Calculated properties

PBEsol run on AgAuZr2 [I4/mmm, no. 139], Cd incorporated on the Au sublattice (CdAu), 1 in 8 finished: average DOS within approximately ±0.4 eV of the Fermi level = 0.915 states/eV per atom
r2SCAN run on AsSe3Y4 [Cmmm, no. 65], I incorporated on the Se sublattice (ISe) (site 1 of 2), 1 in 12 finished: average DOS within approximately ±0.4 eV of the Fermi level = 0.413 states/eV per atom
r2SCAN run on AgAl7 [P4/mmm], neutral Ag vacancy, 32-atom cell (remark: doubtful) finished: average DOS within approximately ±0.4 eV of the Fermi level = 0.352 states/eV per atom
r2SCAN run on Au4InSn2 [Pbam, no. 55] finished: average DOS within approximately ±0.4 eV of the Fermi level = 0.331 states/eV per atom
MS0 run on C5Ta2WZr2 [Cm, no. 8] finished: average DOS within approximately ±0.4 eV of the Fermi level = 0.284 states/eV per atom
r2SCAN run on OSc4 [C2/c, no. 15], Mo incorporated on the Sc sublattice (MoSc) (14-fold site), 1 in 24 finished: average DOS within approximately ±0.4 eV of the Fermi level = 0.740 states/eV per atom, spin polarization near the Fermi level = -25.07 %, total magnetization of the cell = 12.28 μB, maximum local spin moment = 0.511 μB
rMS-RPBEl run on Ga6RhY2 [P-3, no. 147], neutral N interstitial defect (N_i), 27-atom cell finished: average DOS within approximately ±0.4 eV of the Fermi level = 0.413 states/eV per atom
PBEsol run on AgAu5Sb [P4/mmm, no. 123], neutral missing Ag atom (VAg), 28-atom cell finished: average DOS within approximately ±0.4 eV of the Fermi level = 0.367 states/eV per atom
PBEsol run on HfTi3V2Si4Ge2 [Pmm2] finished: average DOS within approximately ±0.4 eV of the Fermi level = 0.683 states/eV per atom, highest zone-center phonon frequency of the computed cell = 387.6 cm⁻¹
PBEsol run on Al3AuLa2Zn4 [P-4m2, no. 115], neutral La-on-Al antisite defect (LaAl) (4-fold site), 30-atom cell finished: average DOS within approximately ±0.4 eV of the Fermi level = 0.436 states/eV per atom
HSE06 run on Ge4NbTa [C2/m, no. 12], neutral missing Ge atom (VGe) (next to 5 Ge, 3 Nb and 2 Ta), 48-atom cell finished: average DOS within approximately ±0.4 eV of the Fermi level = 0.306 states/eV per atom
optB88-vdW run on Sc4BiSb2 [I-42d], neutral H interstitial, 28-atom cell finished: average DOS within approximately ±0.4 eV of the Fermi level = 0.915 states/eV per atom